DFT results

Formula & Case & Functional & Remark & Energy of the transition state relative to the neutral dangling bond alone and H2 in the gas [eV] & Energy of the final state relative to the neutral dangling bond alone and H2 in the gas [eV] \\
\hline
Si_2O≡Si• defect near the interface of the Al-doped HfO$_2$/SiO$_2$/Si(001) stack & 0.4 Å into the Si from interface 4, the lower (001) face of Si against SiO2, total charge 0, reaction: Si• + H2 → Si-H + H & LC-ωPBE & one path at one site in one model; the released atom ends up bonded, not free; an end point may not be fully relaxed; the same calculation in HSE06 missed its lab check & 0.97 & 0.00 \\